Calculated properties

| compound | symmetry | case | method | remark | calculated E_g [eV] | expt. |
|---|---|---|---|---|---|---|
| zinc selenide (ZnSe) | Pmmn, No. 59 | (010) surface, 12.3 Å thick layer | HSE06 | - | 2.7 | bulk ZnSe (zincblende, F-43m): band gap 2.7 eV (298 K) |
| In₂AlAs₂Sb | I4̄m2, No. 119 | - | HSE06 | - | 0.7 | - |
| TaCu₂Al | P4/mmm, No. 123 | (110) surface, 8.1 Å thick layer | r²SCAN | - | 0.0 | - |
| SrMg2PtIn | I4mm | - | LDA | - | 0.0 | - |
| CuHg₂InSe₄ | Cm, No. 8 | - | HSE06 | - | 0.3 | - |
| Ti₄Mo | I4/m, No. 87 | - | HSE06 | - | 0.0 | - |
| TiNiSi2 | - | (100) film, about 11 Å thick (on the ordered crystal's own axes), with Zr for the outermost Ti | HSE06 | - | 0.0 | - |
| SnGeTe2 | R3m | - | HSE06 | - | 0.3 | - |
| Zn₂In₂O₅ | R3m, No. 160 | - | HSEsol+SOC | - | 2.4 | Zn2In2O5 (phase not stated): band gap 2.9 eV (3.6e+20 carriers per cm³) |
| ZrTiSi | P4/nmm, No. 129 | (100) surface, 9.4 Å thick layer | LDA | - | 0.0 | - |
| KNaCd₂Sb₂ | P3̄m1, No. 164 | - | HSE06 | doubtful | 0.5 | - |
| TlGaS2 | I222 | - | r²SCAN | - | 1.0 | TlGaS2 (C2/c): band gap 2.45 eV (direct) |